Relaxed structures from a DFT study of interstitial O near the interface of ZrO2/SiO2 on Si(001)

They can include metastable forms and reference structures, such as a clean host or a free molecule. Learned potentials proposed many of the starting structures, and made any amorphous part.

A periodic cell (H4O131Si122Zr33), relaxed in r2SCAN:
290
Lattice="10.8885 0 0 0 10.8885 0 1.0815 -0.3679 38.1182" pbc="T T T"
O 8.295 8.126 0.236
O 2.806 2.689 0.278
Si 9.449 9.272 0.304
Si 3.969 3.831 0.433
Si 1.975 7.039 0.415
Si 1.532 1.698 0.533
Si 7.168 6.99 0.525
Si 4.065 9.389 0.477
Si 7.485 1.809 0.614
Si 9.152 3.587 0.676
Si 0.214 8.138 1.589
Si 2.789 0.031 1.698
Si 5.646 2.762 1.732
Si 8.457 0.023 1.754
Si 8.261 5.395 1.841
Si 2.973 5.468 1.804
Si 5.602 8.198 1.791
Si 0.057 2.771 1.942
Si 4.24 1.362 3.047
Si 9.748 6.793 3.044
Si 1.494 9.51 3.066
Si 7.007 9.576 3.092
Si 6.896 4.105 3.216
Si 1.517 4.161 3.151
Si 4.313 6.808 3.185
Si 9.74 1.289 3.258
Si 5.603 0.019 4.444
Si 2.898 2.736 4.436
Si 8.374 8.169 4.416
Si 8.314 2.707 4.501
Si 0.17 5.495 4.504
Si 2.884 8.183 4.45
Si 0.222 10.831 4.548
Si 5.613 5.466 4.588
Si 1.575 1.367 5.841
Si 6.949 1.363 5.839
Si 9.699 4.089 5.834
Si 1.536 6.843 5.841
Si 4.257 9.538 5.822
Si 9.703 9.495 5.85
Si 4.221 4.08 5.857
Si 7.029 6.837 5.853
Si 2.924 0.017 7.213
Si 8.334 -0.002 7.166
Si 5.607 2.73 7.193
Si 11.075 2.727 7.184
Si 2.88 5.469 7.188
Si 8.362 5.451 7.216
Si 5.636 8.188 7.191
Si 11.065 8.161 7.217
Si 9.69 1.36 8.527
Si 1.535 4.112 8.544
Si 6.971 4.083 8.549
Si 4.268 6.806 8.543
Si 4.287 1.379 8.576
Si 9.717 6.807 8.588
Si 1.543 9.529 8.551
Si 7.002 9.546 8.554
Si 5.67 0.025 9.917
Si 11.032 -0.019 9.88
Si 8.322 2.708 9.9
Si 2.931 2.785 9.886
Si 5.623 5.446 9.913
Si 11.074 5.443 9.934
Si 2.926 8.18 9.905
Si 8.344 8.18 9.926
Si 1.54 1.381 11.121
Si 9.66 4.084 11.242
Si 4.331 9.534 11.244
Si 7.004 1.359 11.335
Si 4.294 4.103 11.322
Si 1.562 6.821 11.266
Si 6.967 6.818 11.269
Si 9.682 9.539 11.316
Si 2.949 0.088 12.445
Si 11.04 2.658 12.477
Si 8.32 5.465 12.619
Si 11.089 8.178 12.624
Si 8.308 -0.036 12.745
Si 5.657 2.729 12.706
Si 2.944 5.514 12.65
Si 5.66 8.183 12.678
Si 1.51 4.041 13.754
Si 1.651 9.61 13.788
Si 4.261 1.308 13.978
Si 9.768 1.327 13.972
Si 9.714 6.819 13.976
Si 6.996 4.124 14.07
Si 4.237 6.913 14.09
Si 6.98 9.485 14.203
Si 2.607 2.517 15.106
Si 10.925 5.191 15.115
Si 0.543 0.188 15.206
Si 8.716 2.979 15.224
Si 3.261 8.764 15.255
Si 5.071 10.397 15.291
Si 5.835 5.764 15.356
Si 8.22 7.85 15.501
O 1.55 1.395 15.663
O 9.831 4.092 15.722
O 7.041 6.767 15.813
H 0.832 5.821 16.192
O 3.055 3.344 16.433
O 8.158 2.206 16.55
O 11.179 10.238 16.598
H 5.34 -0.06 16.694
O 2.463 8.621 16.714
O 5.1 5.401 16.764
O 8.893 8.112 16.985
Si 1.267 9.346 17.56
Si 7.86 2.731 18.05
Si 2.584 3.39 17.98
O 6.472 3.561 17.965
O 10.008 5.92 18.008
O 1.061 3.988 18.092
Si 5.302 4.657 18.173
Si 9.767 7.51 18.223
O 11.209 8.241 18.264
O 9.229 3.479 18.539
O 2.664 1.897 18.572
O 3.815 4.209 18.68
Si 10.499 4.51 18.664
O 1.968 10.25 18.701
O 7.476 1.497 18.989
O 5.922 5.602 19.335
Si 2.069 0.752 19.524
O 8.986 7.751 19.652
O 0.576 1.26 19.923
O 6.67 10.088 20.001
O 10.747 4.776 20.232
Si 7.553 0.549 20.277
O 9.142 0.245 20.484
Si 6.396 5.206 20.837
O 2.963 0.561 20.853
Si 10.406 1.025 21.098
O 7.848 4.556 21.081
Si 9.206 8.014 21.243
Zr 5.984 8.807 21.329
O 5.322 4.147 21.474
O 6.385 6.667 21.556
O 10.405 8.96 21.576
O 7.09 1.23 21.659
O 3.286 5.74 21.732
Zr 9.74 4.473 21.846
O 10.052 2.416 21.914
O 4.135 8.222 21.94
O 9.342 6.613 22.103
O 7.871 8.611 22.066
O 2.877 3.135 22.169
Si 3.929 4.343 22.235
O 1.543 7.635 22.236
O 11.068 0.281 22.383
Si 3.023 7.159 22.446
O 5.353 10.306 22.599
Zr 3.175 1.007 22.77
O 11.327 4.825 23.177
Zr 0.692 9.212 23.171
O 2.582 9.94 23.32
Zr 7.608 6.653 23.386
Zr 6.617 0.853 23.555
O 4.913 1.955 23.595
O 1.646 1.803 23.796
O 3.897 4.55 23.898
O 6.493 5.019 23.889
Zr 10.465 1.53 24.032
O 8.45 1.986 24.047
O 8.889 4.881 23.98
O 3.361 7.182 24.112
O 5.901 7.624 24.103
Zr 1.871 3.829 24.193
Zr 4.442 9.199 24.186
Zr 10.46 6.026 24.8
O 8.77 7.47 24.841
O 11.493 7.84 24.767
O 10.686 10.6 24.82
O 6.285 10.137 24.906
O 3.748 0.296 25.115
Zr 7.546 3.621 25.095
Zr 5.057 5.931 25.065
O 11.022 3.099 25.309
O 1.419 5.471 25.532
O 6.602 1.682 25.565
Zr 4.551 2.225 25.703
O 2.736 3.035 25.966
O 5.622 4.011 26.017
Zr 2.168 7.309 26.12
O 3.763 8.752 26.116
O 6.751 6.284 26.404
O 3.795 6.025 26.621
O 8.646 9.781 26.57
O 9.838 6.013 26.689
Zr 6.844 -0.247 26.788
Zr 8.35 7.609 26.86
Zr 10.565 10.415 26.901
O 1.524 0.797 26.981
O 8.045 3.772 26.986
O 1.346 9.14 26.994
Zr 3.077 10.466 27.009
O 9.986 1.473 27.109
Zr 0.987 2.751 27.224
O 4.739 0.914 27.371
O 6.546 8.825 27.649
Zr 6.562 4.956 28.006
O 10.042 7.993 28.093
O 7.324 1.144 28.21
O 1.903 6.859 28.175
O 10.443 3.941 28.308
O 2.295 3.771 28.441
Zr 8.931 2.506 28.492
O 4.939 3.736 28.561
Zr 3.415 5.483 28.628
O 8.095 6.227 28.662
Zr 10.037 5.904 28.859
O 5.252 6.44 28.979
O 2.843 9.704 29.025
O 10.664 10.361 29.012
Zr 5.605 1.867 29.143
Zr 0.9 8.554 29.128
O 0.934 1.894 29.547
O 7.383 3.545 29.493
Zr 5.817 8.393 29.526
O 5.411 10.503 29.687
O 3.751 1.527 29.983
O 11.087 7.005 30.264
O 9.288 1.86 30.398
Zr 2.39 2.989 30.363
O 2.884 5.138 30.518
O 7.442 8.292 30.527
Zr 3.641 10.421 30.705
Zr 10.912 0.507 30.761
O 9.684 4.646 30.951
O 6.189 2.269 31.092
O 4.518 8.579 31.125
O 1.004 9.407 31.054
Zr 8.059 3.272 31.539
O 1.944 0.906 31.859
O 1.173 3.688 31.944
O 5.54 1.458 32.081
O 3.718 3.417 32.139
Si 7.752 8.457 32.107
Si 10.692 4.521 32.206
O 7.058 4.888 32.259
Zr 11.21 7.918 32.33
O 2.495 7.254 32.433
O 9.214 7.893 32.373
O 9.913 0.096 32.49
O 7.494 9.997 32.517
Zr 2.656 5.222 32.652
O 7.959 1.802 32.839
O 11.322 5.872 32.804
O 6.569 7.596 32.91
O 3.181 9.887 32.933
Si 4.638 2.478 33.031
Si 8.437 0.295 33.135
O 4.771 5.979 33.157
Zr 4.121 8.028 33.194
Si 2.525 0.434 33.328
O 9.845 3.657 33.323
Si 6.421 5.95 33.265
O 3.873 1.241 33.682
O 11.222 8.749 34.145
O 5.284 3.352 34.23
O 1.635 0.701 34.635
O 2.469 5.209 34.615
O 7.221 5.854 34.682
O 8.205 0.137 34.754
Si 9.952 3.472 34.985
O 3.431 7.621 35.035
O 11.436 2.884 35.407
O 9.264 7.497 35.44
O 8.699 2.587 35.471
O 9.638 4.95 35.548
Si 10.766 8.153 35.571
Si 4.983 2.783 35.748
Si 8.484 6.095 35.686
Si 2.45 6.454 35.65
Si 7.752 1.298 35.788
O 6.125 1.586 35.819
Si 1.829 1.885 35.765
O 3.342 2.537 35.758
O 11.828 6.984 35.916
O 10.814 9.217 36.827
O 5.356 3.805 36.956
O 2.854 5.885 37.12
O 1.766 1.178 37.229
O 7.822 6.05 37.17
O 8.15 0.816 37.271
H 5.788 9.608 37.388
H 10.733 3.65 37.476
O 4.075 7.878 38.111

A periodic cell (H4O131Si122Zr33, charge -1, net moment 1 μB), relaxed in r2SCAN:
290
Lattice="10.8885 0 0 0 10.8885 0 1.0815 -0.3679 38.1182" pbc="T T T"
O 2.83 2.729 0.231
Si 4.005 3.859 0.289
O 8.3 8.113 0.322
Si 9.442 9.266 0.304
Si 1.566 1.716 0.395
Si 1.993 7.034 0.351
Si 4.102 9.386 0.428
Si 7.195 6.944 0.524
Si 7.495 1.798 0.555
Si 9.175 3.578 0.6
Si 2.817 0.05 1.629
Si 0.24 8.134 1.571
Si 8.459 0.029 1.749
Si 5.662 2.783 1.673
Si 3.004 5.461 1.747
Si 8.31 5.364 1.837
Si 5.619 8.184 1.769
Si 0.082 2.749 1.862
Si 4.26 1.376 2.987
Si 9.781 6.785 3.02
Si 1.524 9.525 3.014
Si 1.542 4.144 3.077
Si 4.321 6.801 3.147
Si 7.017 9.566 3.066
Si 9.765 1.297 3.218
Si 6.914 4.093 3.185
Si 5.614 0.024 4.411
Si 2.916 2.733 4.4
Si 2.899 8.188 4.421
Si 8.393 8.16 4.396
Si 8.335 2.703 4.481
Si 0.203 5.475 4.471
Si 0.244 10.831 4.514
Si 5.629 5.462 4.559
Si 1.592 1.366 5.81
Si 6.967 1.354 5.812
Si 4.238 4.075 5.825
Si 9.721 4.087 5.808
Si 1.557 6.835 5.808
Si 7.043 6.831 5.827
Si 4.274 9.541 5.792
Si 9.725 9.492 5.819
Si 8.351 -0.012 7.149
Si 2.937 0.014 7.193
Si 0.203 2.721 7.168
Si 5.622 2.724 7.172
Si 8.377 5.446 7.198
Si 2.9 5.465 7.17
Si 5.651 8.186 7.171
Si 11.081 8.152 7.196
Si 9.704 1.354 8.509
Si 1.55 4.108 8.526
Si 6.985 4.077 8.53
Si 4.285 6.803 8.525
Si 1.558 9.523 8.529
Si 7.018 9.538 8.539
Si 4.3 1.374 8.557
Si 9.731 6.803 8.57
Si 5.683 0.02 9.906
Si 11.045 -0.028 9.87
Si 8.335 2.701 9.892
Si 2.942 2.779 9.88
Si 5.637 5.44 9.904
Si 11.085 5.436 9.924
Si 2.94 8.175 9.894
Si 8.355 8.168 9.922
Si 1.548 1.374 11.114
Si 9.669 4.079 11.236
Si 4.346 9.528 11.233
Si 7.014 1.353 11.327
Si 4.307 4.098 11.315
Si 1.574 6.815 11.252
Si 6.98 6.805 11.269
Si 9.694 9.53 11.307
Si 2.96 0.082 12.445
Si 11.044 2.649 12.482
Si 8.327 5.447 12.636
Si 2.952 5.511 12.648
Si 11.099 8.163 12.622
Si 8.317 -0.046 12.741
Si 5.669 2.725 12.709
Si 5.671 8.176 12.677
Si 1.513 4.041 13.748
Si 1.663 9.598 13.776
Si 4.268 1.307 13.977
Si 9.769 1.315 13.974
Si 9.724 6.808 13.98
Si 7.003 4.105 14.093
Si 4.245 6.913 14.086
Si 6.993 9.475 14.2
Si 2.611 2.525 15.116
Si 10.931 5.178 15.134
Si 0.548 0.17 15.206
Si 8.713 2.941 15.275
Si 3.271 8.768 15.265
Si 5.088 10.4 15.29
Si 5.833 5.758 15.377
Si 8.24 7.845 15.522
O 1.553 1.387 15.619
O 9.836 4.069 15.697
O 7.054 6.76 15.779
H 0.844 5.813 16.198
O 3.033 3.358 16.428
O 8.179 2.157 16.59
O 11.191 10.221 16.58
H 5.369 -0.055 16.686
O 2.478 8.638 16.706
O 5.078 5.425 16.764
O 8.909 8.114 16.983
Si 1.28 9.352 17.583
O 6.472 3.574 17.851
Si 2.565 3.401 17.996
O 9.999 5.923 17.986
Si 7.842 2.731 18.093
O 1.048 4.015 18.069
Si 5.312 4.659 18.18
O 11.231 8.222 18.231
Si 9.775 7.51 18.254
O 2.618 1.9 18.544
O 9.221 3.492 18.513
O 3.821 4.202 18.66
Si 10.488 4.525 18.694
O 1.968 10.275 18.693
O 7.396 1.561 19.073
O 5.964 5.588 19.309
Si 2.053 0.772 19.556
O 9.014 7.79 19.655
O 11.435 1.251 19.923
O 6.61 10.127 20.072
O 10.751 4.796 20.236
Si 7.497 0.577 20.365
O 9.101 0.291 20.473
O 2.973 0.608 20.849
Si 6.417 5.25 20.849
Si 10.37 1.046 21.114
O 7.86 4.57 21.052
Si 9.221 8.063 21.268
O 5.31 4.212 21.454
O 6.417 6.723 21.517
Zr 5.928 8.875 21.469
O 4.074 8.234 21.573
O 10.43 9.001 21.575
O 3.242 5.792 21.666
O 7.058 1.237 21.753
O 10.024 2.451 21.898
Zr 9.741 4.506 21.894
O 9.355 6.639 22.084
O 7.901 8.652 22.082
O 2.908 3.174 22.158
Si 3.911 4.427 22.212
O 1.554 7.725 22.224
O 11.029 0.311 22.395
Si 3.05 7.249 22.352
O 5.232 10.382 22.703
Zr 3.243 1.077 22.786
O 11.34 4.82 23.181
Zr 0.721 9.263 23.204
Zr 7.615 6.743 23.386
O 2.617 10.031 23.396
Zr 6.546 0.895 23.685
O 4.868 1.98 23.732
O 1.661 1.816 23.776
O 6.489 5.122 23.836
O 3.872 4.681 23.851
O 8.889 4.898 23.959
O 3.425 7.309 24.005
O 5.902 7.757 24
Zr 10.463 1.566 24.052
O 8.422 2.011 24.083
Zr 1.927 3.829 24.214
Zr 4.406 9.359 24.415
O 10.733 -0.236 24.836
Zr 10.464 6.034 24.806
O 8.8 7.495 24.83
O 11.504 7.87 24.78
Zr 5.037 6.025 25.009
O 6.325 10.159 24.995
Zr 7.524 3.657 25.064
O 11.044 3.112 25.3
O 3.839 0.261 25.449
O 1.423 5.483 25.528
O 6.579 1.709 25.681
O 5.634 4.083 25.902
O 2.757 3.049 25.963
Zr 4.597 2.237 26.184
Zr 2.115 7.307 26.184
O 3.693 8.666 26.182
O 6.714 6.311 26.355
O 3.765 6.011 26.605
O 8.716 9.801 26.565
O 9.841 6.022 26.684
Zr 6.9 -0.244 26.915
Zr 8.355 7.62 26.855
Zr 10.615 10.495 26.933
O 8.055 3.737 26.965
O 1.595 0.797 27.097
O 10.009 1.536 27.103
O 1.31 9.105 27.128
Zr 0.988 2.705 27.217
Zr 3.147 10.302 27.354
O 4.899 0.745 27.647
O 6.742 8.76 27.721
Zr 6.5 4.813 27.862
O 4.979 3.365 28.17
O 1.844 6.831 28.239
O 9.947 7.921 28.201
O 7.44 1.129 28.284
O 10.431 3.983 28.328
O 2.308 3.675 28.46
Zr 8.982 2.501 28.583
Zr 3.278 5.425 28.595
O 7.978 6.167 28.618
O 4.316 9.208 28.72
Zr 9.925 5.883 28.909
O 5.21 6.118 28.978
O 10.425 10.372 29.018
Zr 11.608 8.583 29.229
Zr 5.721 1.78 29.428
Zr 5.813 8.02 29.401
O 2.213 10.144 29.36
O 11.635 1.938 29.534
O 7.292 3.465 29.526
O 3.742 1.523 30.048
O 5.739 -0.069 30.204
O 11.017 6.927 30.348
Zr 2.3 2.867 30.39
O 9.164 1.898 30.518
O 2.933 5.033 30.527
Zr 3.866 10.255 30.527
O 7.361 8.15 30.609
Zr 10.844 0.486 30.782
O 9.482 4.673 30.944
O 4.613 8.373 31.13
O 11.443 9.366 31.168
O 5.776 2.703 31.44
Zr 7.851 3.281 31.575
O 1.825 1.016 31.826
O 1.002 3.748 31.82
Si 10.518 4.511 32.156
Si 7.623 8.428 32.155
O 7.101 5.017 32.323
O 3.402 3.37 32.356
O 2.362 7.23 32.41
Zr 11.026 7.852 32.381
O 9.819 0.216 32.54
O 7.413 9.982 32.521
Zr 2.454 5.198 32.605
O 9.057 7.839 32.55
Si 4.782 2.645 32.714
O 3.185 9.877 32.718
O 7.675 1.755 32.877
O 11.142 5.802 32.89
Si 8.325 0.298 33.11
Si 2.737 0.509 33.07
O 4.259 1.149 33.096
O 6.455 7.64 33.068
Zr 4.049 7.987 33.087
O 4.708 5.945 33.187
O 9.738 3.566 33.277
Si 6.349 5.984 33.332
O 5.403 3.347 34.07
O 11.18 8.725 34.203
O 1.986 0.732 34.484
O 2.37 5.223 34.612
O 8.185 0.08 34.752
O 7.155 5.84 34.77
Si 9.966 3.416 34.906
O 3.377 7.653 35.03
O 11.479 2.829 35.285
O 8.774 2.514 35.513
O 9.634 4.888 35.506
Si 1.944 1.908 35.585
O 3.453 2.549 35.593
Si 5.071 2.817 35.563
Si 2.424 6.477 35.609
O 9.25 7.448 35.55
Si 10.745 8.127 35.604
Si 7.768 1.259 35.746
Si 8.478 6.031 35.679
O 6.16 1.606 35.787
O 11.822 7.002 36.046
O 5.391 3.826 36.835
O 10.768 9.233 36.855
O 1.849 1.227 37.087
O 2.883 5.872 37.087
O 7.877 5.942 37.213
O 8.113 0.769 37.264
H 5.837 9.588 37.343
H 10.772 3.669 37.416
O 4.094 7.885 38.112

A periodic cell (H4O131Si122Zr33, charge -2), relaxed in r2SCAN:
290
Lattice="10.8885 0 0 0 10.8885 0 1.0815 -0.3679 38.1182" pbc="T T T"
O 2.84 2.739 0.206
Si 4.012 3.874 0.306
O 8.303 8.128 0.296
Si 9.446 9.284 0.321
Si 1.574 1.733 0.408
Si 1.995 7.055 0.373
Si 4.102 9.401 0.445
Si 7.197 6.966 0.537
Si 7.496 1.814 0.578
Si 9.174 3.591 0.619
Si 2.817 0.066 1.632
Si 0.24 8.153 1.567
Si 8.464 0.043 1.75
Si 5.664 2.8 1.672
Si 3.01 5.478 1.742
Si 8.309 5.386 1.838
Si 5.623 8.199 1.773
Si 0.09 2.764 1.862
Si 4.264 1.392 2.995
Si 9.784 6.804 3.028
Si 1.526 9.54 3.021
Si 1.546 4.163 3.086
Si 7.02 9.584 3.075
Si 9.772 1.312 3.221
Si 6.918 4.109 3.19
Si 4.325 6.814 3.155
Si 5.616 0.039 4.411
Si 2.919 2.751 4.396
Si 2.903 8.202 4.416
Si 8.397 8.178 4.394
Si 0.249 -0.041 4.514
Si 8.34 2.717 4.475
Si 0.208 5.495 4.468
Si 5.635 5.479 4.559
Si 1.598 1.384 5.812
Si 6.971 1.371 5.813
Si 4.241 4.092 5.828
Si 9.725 4.104 5.808
Si 7.049 6.849 5.83
Si 1.56 6.854 5.811
Si 9.728 9.51 5.822
Si 4.276 9.555 5.794
Si 8.355 0.007 7.145
Si 2.941 0.032 7.189
Si 0.207 2.739 7.162
Si 5.627 2.742 7.167
Si 2.903 5.483 7.166
Si 8.383 5.463 7.194
Si 5.655 8.203 7.168
Si 11.085 8.17 7.192
Si 9.709 1.373 8.508
Si 1.554 4.127 8.524
Si 6.989 4.095 8.529
Si 4.288 6.821 8.525
Si 1.561 9.541 8.53
Si 7.022 9.557 8.538
Si 4.305 1.392 8.556
Si 9.736 6.82 8.57
Si 5.688 0.038 9.901
Si 11.049 -0.009 9.864
Si 8.339 2.72 9.885
Si 2.947 2.798 9.873
Si 5.641 5.458 9.898
Si 11.089 5.454 9.919
Si 2.944 8.194 9.889
Si 8.36 8.187 9.916
Si 1.552 1.395 11.111
Si 9.673 4.097 11.234
Si 4.348 9.549 11.231
Si 7.019 1.373 11.323
Si 4.311 4.118 11.311
Si 1.578 6.833 11.251
Si 6.984 6.824 11.265
Si 9.699 9.549 11.305
Si 2.963 0.103 12.435
Si 11.048 2.669 12.473
Si 2.957 5.53 12.642
Si 8.331 5.468 12.626
Si 11.103 8.184 12.616
Si 8.322 -0.025 12.734
Si 5.673 2.744 12.701
Si 5.675 8.195 12.669
Si 1.518 4.058 13.746
Si 1.667 9.622 13.774
Si 4.271 1.328 13.971
Si 9.773 1.338 13.973
Si 9.727 6.829 13.976
Si 7.007 4.127 14.088
Si 4.252 6.931 14.085
Si 6.997 9.495 14.195
Si 2.616 2.541 15.107
Si 10.932 5.197 15.121
Si 0.553 0.194 15.196
Si 8.717 2.966 15.261
Si 3.276 8.787 15.253
Si 5.09 10.416 15.279
Si 5.84 5.778 15.365
Si 8.241 7.865 15.512
O 1.56 1.406 15.628
O 9.838 4.093 15.705
O 7.057 6.781 15.79
H 0.842 5.831 16.19
O 3.039 3.373 16.427
O 8.183 2.186 16.587
O 11.193 10.248 16.579
H 5.364 -0.04 16.678
O 2.485 8.663 16.704
O 5.092 5.438 16.761
O 8.909 8.134 16.982
Si 1.285 9.377 17.57
O 6.473 3.584 17.879
Si 2.572 3.422 17.988
O 10.005 5.948 17.999
Si 7.851 2.749 18.087
O 1.054 4.035 18.075
Si 5.315 4.679 18.176
Si 9.781 7.538 18.246
O 11.235 8.25 18.231
O 9.225 3.514 18.523
O 2.624 1.926 18.554
O 3.823 4.226 18.661
Si 10.494 4.545 18.691
O 1.968 10.296 18.693
O 7.422 1.571 19.069
O 5.963 5.61 19.313
Si 2.055 0.791 19.551
O 9.026 7.817 19.658
O 11.438 1.272 19.926
O 6.616 10.149 20.078
O 10.755 4.81 20.239
Si 7.505 0.599 20.366
O 9.107 0.304 20.497
Si 6.417 5.27 20.848
O 2.971 0.627 20.85
Si 10.38 1.066 21.12
O 7.86 4.593 21.063
Si 9.226 8.083 21.269
O 5.312 4.232 21.46
O 6.415 6.74 21.523
Zr 5.933 8.893 21.466
O 4.077 8.256 21.576
O 10.428 9.023 21.596
O 3.244 5.814 21.671
O 7.057 1.263 21.752
O 10.03 2.468 21.909
Zr 9.746 4.526 21.89
O 9.361 6.659 22.088
O 7.902 8.666 22.084
O 2.908 3.197 22.162
Si 3.913 4.448 22.215
O 1.558 7.747 22.231
O 11.048 0.334 22.399
Si 3.054 7.272 22.357
O 5.241 10.398 22.705
Zr 3.242 1.098 22.781
O 11.342 4.839 23.186
Zr 0.727 9.286 23.212
Zr 7.619 6.759 23.386
O 2.625 10.053 23.404
Zr 6.549 0.918 23.683
O 4.868 1.997 23.73
O 1.668 1.838 23.784
O 6.492 5.141 23.842
O 3.875 4.701 23.855
O 8.892 4.919 23.965
O 3.43 7.33 24.008
O 5.907 7.774 24.011
Zr 10.469 1.588 24.055
O 8.425 2.03 24.087
Zr 1.931 3.85 24.219
Zr 4.414 9.382 24.421
O 10.736 -0.214 24.841
Zr 10.467 6.055 24.809
O 8.802 7.515 24.833
O 11.508 7.892 24.788
Zr 5.042 6.046 25.014
O 6.333 10.182 24.998
Zr 7.528 3.677 25.068
O 11.049 3.131 25.306
O 3.848 0.279 25.46
O 1.427 5.504 25.532
O 6.58 1.731 25.682
O 5.638 4.103 25.908
O 2.762 3.07 25.968
Zr 4.602 2.259 26.193
Zr 2.119 7.327 26.19
O 3.697 8.685 26.186
O 6.719 6.331 26.361
O 3.769 6.032 26.609
O 8.72 9.822 26.569
O 9.846 6.043 26.686
Zr 6.902 -0.223 26.92
Zr 8.359 7.64 26.86
Zr 10.619 10.514 26.941
O 8.06 3.757 26.967
O 1.601 0.817 27.102
O 10.015 1.555 27.11
O 1.316 9.126 27.134
Zr 0.994 2.724 27.225
Zr 3.153 10.321 27.361
O 4.907 0.767 27.653
O 6.746 8.782 27.726
Zr 6.507 4.834 27.868
O 4.985 3.385 28.175
O 1.849 6.851 28.243
O 9.952 7.942 28.205
O 7.447 1.15 28.287
O 10.438 4.005 28.33
O 2.315 3.696 28.464
Zr 8.988 2.523 28.59
Zr 3.284 5.445 28.602
O 7.985 6.187 28.621
O 4.323 9.234 28.724
Zr 9.932 5.904 28.917
O 5.216 6.139 28.981
O 10.431 10.393 29.024
Zr 11.611 8.603 29.238
Zr 5.728 1.802 29.438
Zr 5.813 8.043 29.41
O 2.218 10.162 29.368
O 11.642 1.959 29.537
O 7.299 3.487 29.53
O 3.748 1.546 30.047
O 5.745 -0.046 30.212
O 11.024 6.946 30.348
Zr 2.307 2.89 30.398
O 9.173 1.919 30.52
O 2.94 5.053 30.53
Zr 3.869 10.279 30.539
O 7.365 8.173 30.61
Zr 10.851 0.507 30.791
O 9.491 4.695 30.944
O 4.616 8.397 31.131
O 11.444 9.386 31.174
O 5.779 2.729 31.443
Zr 7.857 3.306 31.585
O 1.834 1.035 31.826
O 1.008 3.768 31.825
Si 10.524 4.532 32.161
Si 7.63 8.447 32.158
O 7.104 5.043 32.32
O 3.408 3.39 32.359
O 2.369 7.25 32.411
Zr 11.035 7.876 32.401
O 9.826 0.242 32.543
O 9.064 7.854 32.543
O 7.425 10.001 32.523
Zr 2.46 5.218 32.621
Si 4.788 2.668 32.723
O 3.187 9.897 32.721
O 7.678 1.772 32.866
O 11.15 5.824 32.89
Si 8.331 0.32 33.119
Si 2.742 0.53 33.077
O 4.266 1.167 33.086
O 6.46 7.662 33.068
Zr 4.052 8.006 33.102
O 4.714 5.967 33.187
O 9.739 3.59 33.277
Si 6.355 6.005 33.339
O 5.409 3.367 34.076
O 11.173 8.755 34.209
O 1.989 0.755 34.484
O 2.38 5.249 34.616
O 8.188 0.106 34.755
O 7.162 5.86 34.771
Si 9.969 3.438 34.914
O 3.378 7.674 35.025
O 11.484 2.849 35.277
O 8.772 2.536 35.502
O 9.637 4.912 35.502
O 9.25 7.47 35.539
Si 1.949 1.927 35.597
O 3.457 2.572 35.577
Si 5.076 2.84 35.578
Si 2.426 6.5 35.626
Si 10.741 8.156 35.617
Si 8.481 6.054 35.693
Si 7.772 1.279 35.762
O 6.163 1.623 35.782
O 11.819 7.021 36.029
O 5.398 3.846 36.842
O 10.772 9.254 36.862
O 1.857 1.246 37.089
O 2.882 5.901 37.094
O 7.878 5.964 37.217
O 8.125 0.794 37.27
H 10.756 3.667 37.423
H 5.842 9.605 37.361
O 4.097 7.903 38.106
